First-principles data

We ran EAM (force field) on hcp Mg (+4.5% biaxial strain parallel to (101̄0), zero out-of-plane strain) and found that its energy relative to the unstrained structure is 24.30 meV atom⁻¹ and its average in-plane normal stress (+ tensile, − compressive) is 3.280 GPa.

When trigonal ZnBeS₂ [P3m1, trigonal] (+1.5% (0001) biaxial strain) is calculated with PET-MAD-S 1.6 (machine-learned potential), the energy relative to the unstrained structure is 4.212 meV atom⁻¹ and the average in-plane normal stress (+ tensile, − compressive) is 2.580 GPa.

We ran rev-vdW-DF2 on hexagonal BN [P6̄m2, hexagonal] (-3% (0001) biaxial strain) and found that its energy relative to the unstrained structure is 58.24 meV atom⁻¹ and its average in-plane normal stress (+ tensile, − compressive) is -37.52 GPa.

We ran r2SCAN on SnSi5 [I-4m2] (+3% biaxial strain in the (001) plane, other dimensions held) and found that its energy relative to the unstrained structure is 23.10 meV atom⁻¹ and its average in-plane normal stress (+ tensile, − compressive) is 5.198 GPa.

When trigonal Zn₂BeS₂Se [P3m1, trigonal] (-1.5% (0001) biaxial strain) is calculated with PBEsol, the energy relative to the unstrained structure is 4.331 meV atom⁻¹ and the average in-plane normal stress (+ tensile, − compressive) is -2.405 GPa.

When Al2BAs3 [P3m1] (+3.6% shear strain between [1-100] and [0001]) is calculated with PBEsol+D3(BJ), the energy relative to the unstrained structure is 2.947 meV atom⁻¹ and the σ_shear is 1.336 GPa.

When SiGe [Pmma] (-1% biaxial strain in the (001) plane) is calculated with r2SCAN, the energy relative to the unstrained structure is 2.358 meV atom⁻¹ and the average in-plane normal stress (+ tensile, − compressive) is -1.689 GPa.

When trigonal ordered Ge₀.₂₅Si₀.₇₅ [P3m1, trigonal] (-3% (0001) biaxial strain) is calculated with PBE, the energy relative to the unstrained structure is 26.05 meV atom⁻¹ and the average in-plane normal stress (+ tensile, − compressive) is -6.833 GPa.

We ran SevenNet-0 (machine-learned potential) on zinc-blende ZnS (+1.2% (001) biaxial strain) and found that its energy relative to the unstrained structure is 1.588 meV atom⁻¹ and its average in-plane normal stress (+ tensile, − compressive) is 1.037 GPa.

When NaCl-type SrSe (-3.6% biaxial strain parallel to (001), zero out-of-plane strain) is calculated with PBEsol, the energy relative to the unstrained structure is 36.07 meV atom⁻¹ and the average in-plane normal stress (+ tensile, − compressive) is -5.650 GPa.

When tetragonal BeSO₄ [I4̄, tetragonal] (+2% (001) biaxial strain) is calculated with SevenNet-l3i5 (machine-learned potential), the energy relative to the unstrained structure is 1.407 meV atom⁻¹ and the average in-plane normal stress (+ tensile, − compressive) is 0.906 GPa.

When tetragonal CaLi₂GeO₄ [I4̄2m, tetragonal] (+3% (001) biaxial strain) is calculated with PET-OMat-S (machine-learned potential), the energy relative to the unstrained structure is 7.898 meV atom⁻¹ and the average in-plane normal stress (+ tensile, − compressive) is 3.963 GPa.

When antifluorite Rb₂Te (-1% [001] uniaxial strain) is calculated with PBE, the energy relative to the unstrained structure is 0.282 meV atom⁻¹ and the uniaxial normal stress (compression negative) is -0.169 GPa.

When rorisite (CaFCl) (+3% (001) biaxial strain) is calculated with PBEsol, the energy relative to the unstrained structure is 6.635 meV atom⁻¹ and the average in-plane normal stress (+ tensile, − compressive) is 2.200 GPa.

We ran GFN1-xTB (tight binding) on zinc-blende GaP (+0.75% (001) biaxial strain) and found that its energy relative to the unstrained structure is 0.830 meV atom⁻¹ and its average in-plane normal stress (+ tensile, − compressive) is 0.784 GPa.

When brucite MgH₂O₂ (+3% (0001) biaxial strain) is calculated with r2SCAN+rVV10, the energy relative to the unstrained structure is 8.506 meV atom⁻¹ and the average in-plane normal stress (+ tensile, − compressive) is 6.088 GPa.

We ran PET-MAD-S 1.6 (machine-learned potential) on rhombohedral CuScO₂ (+1% (101̄0) biaxial strain) and found that its energy relative to the unstrained structure is 2.623 meV atom⁻¹ and its average in-plane normal stress (+ tensile, − compressive) is 3.307 GPa.

When AlB2-type YB2 [P6/mmm] (-3.6% biaxial strain in the (0001) plane, other dimensions held) is calculated with MACE-MPA-0 (machine-learned potential), the energy relative to the unstrained structure is 42.84 meV atom⁻¹ and the average in-plane normal stress (+ tensile, − compressive) is -16.81 GPa.

We ran CHGNet 0.3.0 (machine-learned potential) on tetragonal Al₂GaN₃ [I4/mmm, tetragonal] (-2.25% (100) biaxial strain) and found that its energy relative to the unstrained structure is 13.18 meV atom⁻¹ and its average in-plane normal stress (+ tensile, − compressive) is -10.26 GPa.

We ran GFN1-xTB (tight binding) on B3 AlAs (ε = +3% along [110], all other strain components zero) and found that its energy relative to the unstrained structure is 6.292 meV atom⁻¹ and its uniaxial normal stress (compression negative) is 3.006 GPa.

We ran PET-OMat-S (machine-learned potential) on cubic V [Im3̄m, cubic] (ε = +1.5% along [001], all other strain components zero) and found that its energy relative to the unstrained structure is 2.131 meV atom⁻¹ and its uniaxial normal stress (compression negative) is 3.352 GPa.

When tetragonal TiSiC₂ [P4̄m2, tetragonal] (-1% (110) biaxial strain) is calculated with PBE, the energy relative to the unstrained structure is 1.788 meV atom⁻¹ and the average in-plane normal stress (+ tensile, − compressive) is -2.463 GPa.

We ran PET-OMAD-S (machine-learned potential) on beta-cristobalite SiO2 [I-42d] (-1.5% biaxial strain in the (110) plane) and found that its energy relative to the unstrained structure is 1.685 meV atom⁻¹ and its average in-plane normal stress (+ tensile, − compressive) is -1.208 GPa.

We ran PBE on zinc-blende ZnSe [F-43m] (-1% uniaxial strain along [111]) and found that its energy relative to the unstrained structure is 0.641 meV atom⁻¹ and its uniaxial normal stress (compression negative) is -0.806 GPa.